Computed values

formula & space group & functional & energy of mixing from CdHgS2 and CdHgTe2 in the I-42d structure [meV/atom] \\
\hline
CdHgTeS & Cc & DFT (r2SCAN) & 17.35 \\